DFT results

rev-vdW-DF2 gives CH3C(C)C(CH2)CH2(a) → CH3C(C)C(CH)CH2(a) + H(a) on the Ru(10-15) facet (remark: not checked against measurements) a ΔE_rxn (species adsorbed separately) of 0.21 eV.
RPBE//rev-vdW-DF2 predicts that the CH2CHCHCH2* + O* → CH2CHCCH2* + OH* step on the (211) surface of Rh (remark: not checked against measurements) has a ΔE_rxn (species adsorbed separately) of 0.77 eV.
ωB97M-V//r2SCAN+rVV10 gives the reaction O-H* + HfCp2Me2 → O-Hf(C5H5)2Me* + CH4 (HfCp2Me2 = bis(cyclopentadienyl)dimethylhafnium) on a-TiO2 with an OH site density of 4.1 sites/nm² (1.46 nm² periodic slab model) (remark: not checked against measurements; one patch of a glass that a learned potential made) a reaction energy to the adsorbed products, relative to the separated reactants of -3.15 eV, a ΔE_rxn (separated reactants → separated products) of -2.85 eV and a ΔE_des (gaseous product) of 0.29 eV.
RPBE//rev-vdW-DF2 gives the C2H5* + O* → CH3CH* + OH* step on the (111) surface of Ni (remark: not checked against measurements) a ΔE_rxn (species adsorbed separately) of -0.01 eV.
rev-vdW-DF2 gives the reaction SiCl2N(CH3)2* → N(CH3)2* + SiCl2* on Si-terminated IrSi(011) (axes b < a < c) (remark: not checked against measurements) a ΔE_rxn (species adsorbed separately) of 0.22 eV.
PBE0-D3(BJ) on r2SCAN+rVV10 geometries gives the reaction Si-N + H2 → Si-H + H-N of one molecule with one Si-N bond in amorphous Si3N4 network (breaking one 1.66 Å bond picked so that both TS and product lie low in energy, where the target Si has 4 bonds to N and the outgoing N has 2 to Si meeting at 113°) (remark: the same calculation in r2SCAN+rVV10 missed its lab check on reaction energies; a learned potential made the glass; the attacked bond doesn't fully break) an energy change on reaction, starting from the free gas and the gas-free glass (negative when favoured) of -0.55 eV.
r2SCAN+rVV10//rev-vdW-DF2 gives the CH3NH2* fragmentation step giving CH3* + NH2* on an Mo(111) slab (remark: not checked against measurements) a ΔE_rxn (species adsorbed separately) of -1.18 eV.
rev-vdW-DF2//r2SCAN+rVV10 predicts that the reaction Mo(PhEt)2 → C16H19Mo* + H* (by C-H scission, on the surface's metal atoms; Mo(PhEt)2 = bis(ethylbenzene)molybdenum) at a full inhibitor layer of bis(dimethylamino)dimethylsilane (bound by SiMe2(NMe2)2 → SiC4H12N* + C2H6N*; 1.1 per nm²), less one molecule per cell, on TiN (100), bare (1.78 nm² periodic slab model) (remark: not checked against measurements; a structure isn't fully relaxed) has a reaction energy to the adsorbed products, relative to the separated reactants of -2.07 eV.
HSE06-D3(BJ)//r2SCAN+rVV10 predicts that the reaction O-H* + Ru(tmm)(CO)3 → O-Ru(CO)3(tmm·H)* (Ru(tmm)(CO)3 = tricarbonyl(trimethylenemethane)ruthenium) at a full inhibitor layer of butanethiol (bound by BuSH + OH* → C4H9S* + H2O; 3.0 per nm²), less one molecule per cell, on hydroxylated monoclinic ZrO2(-111), with 4.5 bridging OH per nm² (1.33 nm² cell) (remark: not checked against measurements; other bonds change too) has a reaction energy to the adsorbed products, relative to the separated reactants of -0.20 eV.
HSE06-D3(BJ)//r2SCAN+rVV10 predicts that the reaction Hf(NEtMe)4 → HfC12H32N4(H)* (in which the surface's O-H bond parts, with what it took from the surface in brackets; Hf(NEtMe)4 = tetrakis(ethylmethylamido)hafnium) at a full inhibitor layer of acetylacetone (enol) (bound by Hacac + OH* → C5H7O2* + H2O; 3.3 per nm²), less one molecule per cell, on amorphous HfO2 with 6.7 OH per nm² (1.19 nm² cell) (remark: not checked against measurements; a product has no bond to the surface, and might desorb; one patch of a glass that a learned potential made) has a reaction energy to the adsorbed products, relative to the separated reactants of 0.11 eV.
r2SCAN+rVV10//rev-vdW-DF2 gives HCOO* → CO2* + H* on Ir(111) precovered with 13.6 F/nm² (periodic surface cell of 1.03 square nanometres) (remark: not checked against measurements) a ΔE_rxn (species adsorbed separately) of 0.34 eV.
optB88-vdW//r2SCAN+rVV10 predicts that the reaction C5H9O2* + H* → tBuCOOH at a full inhibitor layer of pivalic acid (bound by tBuCOOH + OH* → C5H9O2* + H2O; 2.8 per nm²) on amorphous SiO2 with 4.1 OH per nm² (1.45 nm² cell) (remark: r2SCAN+rVV10 missed its lab check on layers' densities and losses; one patch of a glass that a learned potential made; the slab has a lower form) has a reaction energy to the adsorbed products of 1.01 eV, a reaction energy to the separated products of 2.00 eV and a ΔE_des (gaseous product) of 0.99 eV.
rev-vdW-DF2 predicts that the reaction Ti(CH3)2Cp2* → Ti(cyclo[CCHCHCHCH])(CH3)2(Cp)* + H* on Al-terminated Al3Ti(110) (remark: this method puts whole depositions too far uphill) has a ΔE_rxn (species adsorbed separately) of 0.04 eV.
RPBE//rev-vdW-DF2 gives the reaction Ru(CH3C(O)CC(CH3)O)* → Ru* + CH3C(O)CC(CH3)O* on Ru/Si-terminated CsCl-type RuSi(110) (remark: this method puts whole depositions too far uphill) a ΔE_rxn (species adsorbed separately) of 0.32 eV.
rev-vdW-DF2 gives the reaction SiCl2OC(CH3)(CHC(CH3)(O))* → acac* + SiCl2* on Si-terminated CoSi2(111) (acac: acetylacetonate) (remark: not checked against measurements) a ΔE_rxn (species adsorbed separately) of 0.54 eV.
ωB97M-V//r2SCAN+rVV10 gives the etch step (*Ge)2(*SiF)GeF + F2(g) → (*Ge)(*SiF)GeF2 + *GeF (F2 breaking the Ge-Ge back bond) on Si0.5Ge0.5(100)-(2×1) with one F per dimer atom (in-plane supercell area: 1.22 nm2) (remark: not checked against measurements; one random arrangement of the alloy) a reaction energy referenced to the separated reactants of -5.83 eV.